formula & symmetry & theory & result \\
\hline
Mn16GeC4 & #12 & DFT-r2SCAN & orbital-resolved DOS at EF for Mn 3d (eV⁻¹ per Mn atom) 0.43; orbital-resolved DOS at EF for Ge 4s (eV⁻¹ per Ge atom) 0.013; orbital-resolved DOS at EF for Ge 4p (eV⁻¹ per Ge atom) 0.18; orbital-resolved DOS at EF for C 2p (eV⁻¹ per C atom) 0.085 \\
Ni2GaGe & #4 & DFT-r2SCAN & orbital-resolved DOS at EF for Ni 3d (eV⁻¹ per Ni atom) 0.47; orbital-resolved DOS at EF for Ga 4s (eV⁻¹ per Ga atom) 0.064; orbital-resolved DOS at EF for Ga 4p (eV⁻¹ per Ga atom) 0.23; orbital-resolved DOS at EF for Ge 4s (eV⁻¹ per Ge atom) 0.084; orbital-resolved DOS at EF for Ge 4p (eV⁻¹ per Ge atom) 0.28 \\
TiTa2Pt & #131 & DFT-r2SCAN & orbital-resolved DOS at EF for Ti 3d (eV⁻¹ per Ti atom) 0.59; orbital-resolved DOS at EF for Ta 5d (eV⁻¹ per Ta atom) 0.37; orbital-resolved DOS at EF for Pt 5d (eV⁻¹ per Pt atom) 0.19 \\
FeNi3Pd6 & #11 & DFT-r2SCAN & orbital-resolved DOS at EF for Fe 3d (eV⁻¹ per Fe atom) 0.76; orbital-resolved DOS at EF for Ni 3d (eV⁻¹ per Ni atom) 0.96; orbital-resolved DOS at EF for Pd 4d (eV⁻¹ per Pd atom) 0.42 \\
CaAu12 & #139 & DFT-r2SCAN & orbital-resolved DOS at EF for Ca 3d (eV⁻¹ per Ca atom) 0.20; orbital-resolved DOS at EF for Au 5d (eV⁻¹ per Au atom) 0.071 \\
La4PSe3 & #65 & r2SCAN+rVV10 & orbital-resolved DOS at EF for La 5d (eV⁻¹ per La atom) 0.69; orbital-resolved DOS at EF for La 4f (eV⁻¹ per La atom) 0.14; orbital-resolved DOS at EF for P 3p (eV⁻¹ per P atom) 0.058; orbital-resolved DOS at EF for Se 4p (eV⁻¹ per Se atom) 0.061 \\
Ag6MnCl12 & R-3 & r2SCAN+U+rVV10 & orbital-resolved DOS at EF for Ag 4d (eV⁻¹ per Ag atom) 0.40; orbital-resolved DOS at EF for Mn 3d (eV⁻¹ per Mn atom) 0.19; orbital-resolved DOS at EF for Cl 3p (eV⁻¹ per Cl atom) 0.32 \\
YMg11Pd & #12 & DFT-r2SCAN & orbital-resolved DOS at EF for Y 4d (eV⁻¹ per Y atom) 1.92; orbital-resolved DOS at EF for Pd 4d (eV⁻¹ per Pd atom) 0.15 \\
MnFePd4Ga2 & #123 & DFT-r2SCAN & orbital-resolved DOS at EF for Mn 3d (eV⁻¹ per Mn atom) 0.19; orbital-resolved DOS at EF for Fe 3d (eV⁻¹ per Fe atom) 0.65; orbital-resolved DOS at EF for Pd 4d (eV⁻¹ per Pd atom) 0.26; orbital-resolved DOS at EF for Ga 4s (eV⁻¹ per Ga atom) 0.058; orbital-resolved DOS at EF for Ga 4p (eV⁻¹ per Ga atom) 0.43 \\
ThAu2Hg & #225 & DFT-r2SCAN & orbital-resolved DOS at EF for Th 6d (eV⁻¹ per Th atom) 0.96; orbital-resolved DOS at EF for Th 5f (eV⁻¹ per Th atom) 0.27; orbital-resolved DOS at EF for Au 5d (eV⁻¹ per Au atom) 0.069; orbital-resolved DOS at EF for Hg 5d (eV⁻¹ per Hg atom) 0.016 \\
Cs2LiNiCl6 & #164 & r2SCAN+U+rVV10 & orbital-resolved DOS at EF for Ni 3d (eV⁻¹ per Ni atom) 0.60; orbital-resolved DOS at EF for Cl 3p (eV⁻¹ per Cl atom) 0.50 \\
ScCu4Si2 & #136 & DFT-r2SCAN & orbital-resolved DOS at EF for Sc 3d (eV⁻¹ per Sc atom) 0.65; orbital-resolved DOS at EF for Cu 3d (eV⁻¹ per Cu atom) 0.13; orbital-resolved DOS at EF for Si 3p (eV⁻¹ per Si atom) 0.47 \\
LuPo & #225 & r2SCAN+rVV10 & orbital-resolved DOS at EF for Lu 5d (eV⁻¹ per Lu atom) 1.04; orbital-resolved DOS at EF for Lu 4f (eV⁻¹ per Lu atom) 0.001; orbital-resolved DOS at EF for Po 6p (eV⁻¹ per Po atom) 0.067 \\
La3YP4 & #65 & r2SCAN+rVV10 & orbital-resolved DOS at EF for La 5d (eV⁻¹ per La atom) 0.018; orbital-resolved DOS at EF for La 4f (eV⁻¹ per La atom) 0.010; orbital-resolved DOS at EF for Y 4d (eV⁻¹ per Y atom) 0.015; orbital-resolved DOS at EF for P 3p (eV⁻¹ per P atom) 0.041 \\
Pt6Ag5 & #12 & DFT-r2SCAN & orbital-resolved DOS at EF for Pt 5d (eV⁻¹ per Pt atom) 0.93; orbital-resolved DOS at EF for Ag 4d (eV⁻¹ per Ag atom) 0.074 \\
SrNiPdGe2 & #119 & DFT-r2SCAN & orbital-resolved DOS at EF for Sr 4d (eV⁻¹ per Sr atom) 0.45; orbital-resolved DOS at EF for Ni 3d (eV⁻¹ per Ni atom) 0.86; orbital-resolved DOS at EF for Pd 4d (eV⁻¹ per Pd atom) 0.35; orbital-resolved DOS at EF for Ge 4s (eV⁻¹ per Ge atom) 0.048; orbital-resolved DOS at EF for Ge 4p (eV⁻¹ per Ge atom) 0.49 \\